Computed values

rhombohedral MgSe in R3m, uniaxial strain ε = +0.8% along [1-100] by PET-MAD-S 1.6+D3(BJ) (machine-learned potential) (remark: without LO-TO splitting) -> top optical phonon 323 cm⁻¹
orthorhombic PbGe3Si in Imm2, under uniaxial strain of +3% in the [010] direction, other dimensions fixed by r²SCAN+SOC -> density of states within about 0.2 eV of the Fermi level 0.080 states/eV per atom
monoclinic PdAlTe4 in C2/m by r2SCAN -> volume 26.5 Å³ per atom
monoclinic Li5H4F in C2/m by HSE06 -> volume 8.0 Å³ per atom
tetragonal Zr2PbAsTe2 in P-4m2 by LDA -> density of states within about 0.2 eV of the Fermi level 0.378 states/eV per atom
BaSrCl2Br2 in P4mm by PBEsol -> static permittivity 8.2
monoclinic WMoGe4 in C2/m by GAM -> density of states within about 0.2 eV of the Fermi level 0.233 states/eV per atom
rhombohedral NaTlO2 in R3m by SOGGA (remark: doubtful) -> mean electronic relative permittivity 5.137, long-wavelength refractive index (mean over directions) 2.267